Q: What does r²SCAN give for the barium gadolinium ruthenium oxide Ba3GdRu2O9 (P63/mmc, no. 194)?
A: The electron DOS mass m_de is 2.4 m_0, the effective density of states in the conduction band at 300 K is 9.6e+19 cm^-3, the ΔE to next CB (same spin) is 0.08 eV, the effective hole mass is 10 m_0, the valence band DOS mass is 8.1 m_0 and the valence band effective density of states N_v at 300 K is 5.8e+20 cm^-3.

Q: What does r²SCAN give for intermetallic ScPd9Al2 (P4/mmm, no. 123)?
A: The absolute value of eQV_zz/h at the aluminum nucleus is 0.344 MHz and the highest-frequency Al NQR line is 0.103 MHz.